Computed values

Calculations on the initial uptake of dicarbonyl(cyclopentadienyl)(ethyl)ruthenium after the inhibitor acetic acid (100 Pa; a layer with a one-molecule gap in each cell wherever it stays, which leaves SiOCH with none) on bare Ru(0001) against SiOCH (modelled by methylated amorphous SiO₂ with 2.8 Si-CH₃ and 1.4 OH per nm²) (precursor pressure of 10 Pa) with transition-state theory on r²SCAN+rVV10 (no better than guessing on published processes) (remark: this method missed its lab check on sticking probabilities; first steps on ideal surfaces, not a film's selectivity; one patch of a glass that a learned potential made; the slab may have a lower form; this approach missed its lab check on selectivity; uptake on Ru(0001) is rough) yield a log10 of the uptake rate ratio of Ru(0001) to SiOCH at 150 °C of 1.4, a log10 of the uptake rate ratio of Ru(0001) to SiOCH at 250 °C of -0.1 and a log10 of the uptake rate ratio of Ru(0001) to SiOCH at 350 °C of -1.0.